amorphous SiO₂ with 4.1 OH/nm², reaction WF6 → WF5* + F* at a full inhibitor layer of bis(dimethylamino)dimethylsilane (bound by SiMe2(NMe2)2 + H* → SiC4H12N* + C2H7N; 2.1 per nm²), less one molecule per cell,, 1.45 nm² cell, gas at 10 Pa
functional: transition-state theory on optB88-vdW//r2SCAN+rVV10
remark: not checked against measurements; one patch of a glass that a learned potential made; the reference layer relaxed to a lower form; the slab has a lower form; with estimated vibrations
log10 of the rate constant from the adsorbed state in s⁻¹ at 400 °C: -2.2